{"formula": "a-Ga-Zn-O (cation ratio Ga:Zn = 1:2)", "case": "Zn atom (bonded to 4 O at 1.91 to 2.12 Å) (the higher in coupling of 2 such), undefected host, quenched structure no. 7", "xc": "r²SCAN", "remark": "such values missed their lab check; a learned potential made the glass", "QCC C_Q for Zn-67 [MHz]": 25.5, "quadrupole asymmetry parameter η": 0.81}
{"formula": "methylated silica glass (SiCOH) with equal numbers of methyl groups and Si atoms (simulation cell Si22C22O33H66)", "case": "reaction Si-O + H2S → Si-SH + H-O of one molecule with one Si-O bond, unreacted molecule next to one representative bond, d(Si–O) = 1.63 Å, ∠Si–O–Si = 133°, attacked Si bound to 3 O + 1 C, leaving O to 2 Si", "xc": "r2SCAN+rVV10", "remark": "the glass is a bond-switching model", "distance between the attacked Si and the leaving O [angstrom]": 1.63, "separation between the Si under attack and the incoming molecule's S [angstrom]": 4.03, "interatomic distance between the reacting molecule's S and the migrating H [angstrom]": 1.34, "leaving O–transferred H separation [angstrom]": 2.66}
{"formula": "O diffusion along the coincidence interface between Ir (111) and the (0001) face of β-Si3N4", "case": "25:3 lattice match, 30° rotation, strains of 3.2% and 3.2% in Si3N4", "xc": "RPBE", "remark": "the same calculation in r2SCAN missed its lab check; an idealized interface; metastable, as the host can rebuild around the defect; some host atoms leave their sites in the lowest form", "relative stability of the O interstitial (energy above the lowest-energy O state there) [eV]": 0.14}
{"formula": "molybdenum", "sg": "Im-3m", "case": "Re_Mo at the 71° mixed 1/2⟨111⟩ dislocation, b = 1/2⟨111⟩, ξ ∥ ⟨111⟩, (110) glide plane, defect repeated periodically every 8.1 Å along the line", "xc": "RPBE on PBEsol geometries", "remark": "the same calculation in r2SCAN missed its lab check in other metals", "defect–dislocation binding energy, positive for attraction [eV]": 0.23}
{"formula": "organosilicate glass (SiCOH) in porous form (methyl:Si = 2:3, cell formula Si27C18O45H54)", "case": "reaction Si-O + H2S → Si-SH + H-O of one molecule with one Si-O bond, one site chosen for a low-lying TS, d(Si–O) = 1.61 Å, ∠Si–O–Si = 146°, 4 O on the attacked Si, 2 Si on the leaving O", "xc": "r2SCAN+rVV10", "remark": "this method missed its lab check on reaction energies; the glass is a bond-switching model", "reaction energy relative to the gas-phase molecule and the pristine glass (negative = exothermic) [eV]": 0.65}
{"formula": "clean aluminum (111) surface", "case": "ordered monolayer of the amine C18H39N (R-NH2 → RNH2*, R = octadecyl), surface density 4.15 molecules per nm², 2 in each cell", "xc": "rev-vdW-DF2", "remark": "this kind of calculation missed its lab check; such changes were mostly too negative; a thicker slab binds a little more weakly; its size may be too small, as electrons may leak into the layer", "work function shift ΔΦ on coating [eV]": -2.51}
{"formula": "a bilayer of GaSe-type Ga2SSe (S-Ga-Ga-Se from the bottom) on PtSe2 in AbC CaaC stacking", "case": "sites lettered from the bottom, anions in capitals, strained to a common lattice", "xc": "HSE06-D3(BJ) on r2SCAN+rVV10 geometries", "remark": "not checked against measurements; sensitive to the layer spacing, which this method didn't relax", "energy relative to AbC AbbA stacking [meV per unit cell]": 130.14}
{"formula": "hydroxylated α-Al2O3(0001) surface with 15.3 bridging OH groups per nm²", "case": "band of the O-H stretch of OH bonded to two Al (one mode per cell) at the reacting site after the step O-SiMe3* + AlMe3 → O-AlMe2* + SiMe4 (earlier: SiMe3(NMe2) binds at O-H and loses NMe2 as HNMe2), 1.4 nm² supercell", "xc": "GGA-PBEsol", "remark": "not checked against measurements; the product may have lower forms", "out-of-plane IR intensity per cell [km/mol]": 11}
{"formula": "in-plane P diffusion at the Cu(111)/TiN(111) coincidence interface (N-terminated TiN)", "case": "4:3 lattice match, 30° rotation, strains of -2.4% and -2.4% in TiN", "xc": "r²SCAN", "remark": "this method missed its lab check; an idealized interface", "E_segr vs the solute in its ground-state site in bulk Cu (<0 = bound) [eV]": -0.22}
{"formula": "SiH3SiH2 adsorbed on Si-terminated tetragonal MoSi2(112) precovered with 16.9 F per nm²", "case": "1.24 nm² cell", "xc": "rev-vdW-DF2", "remark": "the surface itself rearranges; the layer rearranges into a higher form than its reference, and a lower one may exist; the layer has a lower arrangement that the search missed; may include a further rebuilding of the surface", "shortest bond between an Si atom of the adsorbate and an Si atom of the surface [angstrom]": 2.42, "intra-adsorbate Si–H bond length [angstrom]": 1.49, "Si–Si bond distance in the adsorbate [angstrom]": 2.36}
{"formula": "the reaction AlH(CH3)2* → AlH(CH3)* + CH3* on Al/Ni-terminated NiAl(110) precovered with 7.5 CH3 per nm²", "case": "0.94 nm² cell", "xc": "harmonic transition-state theory on r2SCAN+rVV10//rev-vdW-DF2", "remark": "the same calculation in rev-vdW-DF2 missed its lab check on clean surfaces' barriers; the layer rearranges into a lower form than its reference; an adsorbed state may be short-lived; the barrier may be far too high, as the path may not begin at the reactant's lowest pose; counts from the reactant's rearranged layer; the top may be too high, as its layer is in a higher form than the reactant's", "base-10 logarithm of the forward reaction rate constant in s⁻¹ at 200 °C": 4.9, "base-10 logarithm of the forward reaction rate constant in s⁻¹ at 300 °C": 6.2, "base-10 logarithm of the forward reaction rate constant in s⁻¹ at 400 °C": 7.2}
{"formula": "carbon", "sg": "Fd-3m", "case": "B_i at the 90° Shockley partial, Burgers vector 1/6⟨112⟩, line along ⟨110⟩, glide plane (111), core structure: glide set, with the double-period reconstruction, one defect per 10.1 Å of line", "xc": "HSE06 on r2SCAN geometries", "remark": "not checked against measurements", "charge transition level ε(0/-1) in the bulk, relative to the VBM [eV]": 2.49, "charge transition level ε(-1/-2) in the bulk, relative to the VBM [eV]": 5.09}